## La₂SnBi (space group No. 63)
r2SCAN+rVV10 results
remark: metallic, and in good metals electrons carry most of the heat
bulk over shear modulus: 1.98
longitudinal sound speed: 3.56 km/s
transverse sound speed: 1.95 km/s
mean sound speed: 2.18 km/s
Debye temperature: 200 K
minimum lattice thermal conductivity: 0.39 W/(m K)

## Ba2Eu3Cu2Mn2O12 (space group I4/mmm)
r2SCAN+U results
nearest neighbours (Mn–O): 1.83 Å
nearest neighbours (Cu–O): 1.94 Å
nearest neighbours (Eu–O): 2.32 Å
nearest neighbours (Ba–O): 2.75 Å

## Sr₆N₃H₂Cl (space group No. 164)
r²SCAN results
calculated least direct gap: 2.19 eV

## La4Zr3O12 (space group P1)
r²SCAN results
elastic constant (C11): 226 GPa
elastic constant (C12): 103 GPa
elastic constant (C13): 99.3 GPa
elastic constant (C22): 151 GPa
elastic constant (C23): 65.7 GPa
elastic constant (C33): 209 GPa